DFT results

HfTa3 [Cmmm], (010) surface, 9.5 Å film by PBEsol → mean distance to the nearest neighbour 2.797 Å, distance between the film's outermost nuclei 7.618 Å, shortest distance between two atoms 2.730 Å
GaIn2Sb3(100) surface [I-4m2], slab thickness = 9.2 Å by PBE → mean distance to the nearest neighbour 2.780 Å, distance between the film's outermost nuclei 7.560 Å, shortest distance between two atoms 2.681 Å
TlAgSe2(11-20) surface [R3m], slab thickness = 4.3 Å by PBEsol → mean distance to the nearest neighbour 2.557 Å, distance between the film's outermost nuclei 2.993 Å, shortest distance between two atoms 2.508 Å
delta′-dititanium nitride(110) surface [I4_1/amd], slab thickness = 7.3 Å by PBEsol → mean distance to the nearest neighbour 1.986 Å, distance between the film's outermost nuclei 5.714 Å, shortest distance between two atoms 1.913 Å
ZnCuPt2(110) surface [Fm-3m], slab thickness = 6.4 Å by PBEsol → mean distance to the nearest neighbour 2.566 Å, distance between the film's outermost nuclei 4.408 Å, shortest distance between two atoms 2.527 Å
zirconium oxide(100) surface [P4_2/nmc], slab thickness = 10.9 Å by PBE → mean distance to the nearest neighbour 2.039 Å, distance between the film's outermost nuclei 9.460 Å, shortest distance between two atoms 2.010 Å
HfO2 [P42/nmc], (100) surface, 14.4 Å film by PBE → mean distance to the nearest neighbour 2.044 Å, distance between the film's outermost nuclei 13.16 Å, shortest distance between two atoms 2.014 Å
HfTiS2Se2 [P2/m], sheet, 2 layers by PBE+D3(BJ) → mean distance to the nearest neighbour 2.494 Å, height between the outermost atoms 9.054 Å, mean spacing of the layers 5.868 Å
Pb3STe2 [I4/mmm], (100) surface, 4.5 Å film by PBEsol → mean distance to the nearest neighbour 2.899 Å, distance between the film's outermost nuclei 2.657 Å, shortest distance between two atoms 2.746 Å
FePtNi2 [Pmmm], (110) surface, 4.1 Å film by LDA → mean distance to the nearest neighbour 2.409 Å, distance between the film's outermost nuclei 2.183 Å, shortest distance between two atoms 2.371 Å
AlCu [R-3m], (10-10) surface, 5.6 Å film by PBE → mean distance to the nearest neighbour 2.522 Å, distance between the film's outermost nuclei 4.789 Å, shortest distance between two atoms 2.473 Å
YNbPd [I4mm], (110) surface, 9.1 Å film by PBEsol → mean distance to the nearest neighbour 2.653 Å, distance between the film's outermost nuclei 7.792 Å, shortest distance between two atoms 2.454 Å
B1 zinc(II) oxide(110) surface, slab thickness = 6.0 Å by PBEsol → mean distance to the nearest neighbour 2.007 Å, distance between the film's outermost nuclei 4.439 Å, shortest distance between two atoms 2.003 Å
YVSi2 [Pmc21], (010) surface, 5.4 Å film by PBE → mean distance to the nearest neighbour 2.555 Å, distance between the film's outermost nuclei 4.139 Å, shortest distance between two atoms 2.409 Å
TaSnS4 [P2/m], sheet, 2 layers by PBE+D3(BJ) → mean distance to the nearest neighbour 2.485 Å, height between the outermost atoms 8.578 Å, mean spacing of the layers 5.670 Å
NiCoSi2(110) surface [Pmm2], slab thickness = 6.6 Å by PBE → mean distance to the nearest neighbour 2.312 Å, distance between the film's outermost nuclei 4.444 Å, shortest distance between two atoms 2.231 Å
wurtzite AgBr [P63mc], (11-20) surface, 4.4 Å film by PBEsol → mean distance to the nearest neighbour 2.571 Å, distance between the film's outermost nuclei 2.542 Å, shortest distance between two atoms 2.571 Å
TiAl2(111) surface [Fm-3m], slab thickness = 14.2 Å by PBEsol (remark: doubtful: the cells may differ in a second way, such as a distortion that only some of them made, so their differences needn't come from the stated change) → mean distance to the nearest neighbour 2.646 Å, distance between the film's outermost nuclei 10.98 Å, shortest distance between two atoms 2.629 Å
vanadium(IV) selenide [P-3m1], two-dimensional (2D) nanosheet, 5 monolayers by r2SCAN+D3(BJ) → mean distance to the nearest neighbour 2.468 Å, height between the outermost atoms 27.87 Å, mean spacing of the layers 6.189 Å
WNbSi4(010) surface [Cmmm], slab thickness = 4.0 Å by PBE → mean distance to the nearest neighbour 2.505 Å, distance between the film's outermost nuclei 2.453 Å, shortest distance between two atoms 2.453 Å
MnRuO4(010) surface [Cmmm], slab thickness = 6.4 Å by PBE (remark: doubtful) → mean distance to the nearest neighbour 1.902 Å, distance between the film's outermost nuclei 5.982 Å, shortest distance between two atoms 1.865 Å
ordered Sc0.5In0.5N(11-20) surface [P3m1], slab thickness = 7.1 Å by PBEsol → mean distance to the nearest neighbour 2.053 Å, distance between the film's outermost nuclei 5.444 Å, shortest distance between two atoms 2.003 Å
Ga5W2, slab model of the (100) surface, ~14 Å thick, outermost Ga replaced by Ge by PBEsol → mean distance to the nearest neighbour 2.621 Å, height between the outermost atoms 13.13 Å, distance from a replaced site to the nearest atom of the rest of the film 2.531 Å
ordered Ta0.5Nb0.5(010) surface [Cmmm], slab thickness = 18.5 Å by PBEsol → mean distance to the nearest neighbour 2.795 Å, distance between the film's outermost nuclei 16.07 Å, shortest distance between two atoms 2.758 Å